Ni₆SiB₂ (Immm), Nᵢ
functional: DFT (PBEsol)
binding energy of one added N atom: -1.98 eV
volume that one added N atom takes up: 7.5 Å³
change of the cell's net moment with one N atom added: 0.00 μB

Y₄Si₃ (I-43d), Nᵢ
functional: r2SCAN meta-GGA
binding energy of one added N atom: 1.07 eV
volume that one added N atom takes up: 6.9 Å³
change of the cell's net moment with one N atom added: 0.00 μB